| formula | symmetry | case | theory | remark | result |
|---|---|---|---|---|---|
| Ga4Al2As3Bi3 | P3m1, #156 | +1.8% shear strain between [11-20] and [0001] | SevenNet-0 (machine-learned potential) | - | strain energy 0.428 meV/atom; τ_shear 0.270 GPa |
| LaZn2SbAs | P4/nmm, #129 | - | PET-OMat-S (machine-learned potential) | - | formation energy per atom -0.45 eV atom⁻¹ |
| In3PtAu2 | P4/mmm | - | HSE06 hybrid DFT | - | density of states N(E) averaged over approximately E_F ± 0.2 eV 0.263 states/eV per atom |
| FeCuSb2O6 | R3, #146 | - | WC | - | density of states N(E) averaged over approximately E_F ± 0.2 eV 0.154 states/eV per atom; spin polarization near the Fermi level 13.99 %; maximum spin magnetic moment on a single atom 3.614 μB |
| WRu2Ni3Al4 | P4mm, #99 | +3% uniaxial strain along [110] | r2SCAN meta-GGA | doubtful | strain energy 8.519 meV/atom |
| TaNbC2 | P-6m2, #187 | at 20 GPa | DFT-LDA | - | density of states N(E) averaged over approximately E_F ± 0.2 eV 0.388 states/eV per atom; average Fermi velocity 4.652 10⁵ m/s |
| indium(I) sulfide | C2/m, #12 | - | DFT (PBEsol) | doubtful | density of states N(E) averaged over approximately E_F ± 0.2 eV 0.221 states/eV per atom |
| Ir7In | Fm-3m, #225 | - | r2SCAN meta-GGA | doubtful | density of states N(E) averaged over approximately E_F ± 0.2 eV 0.710 states/eV per atom |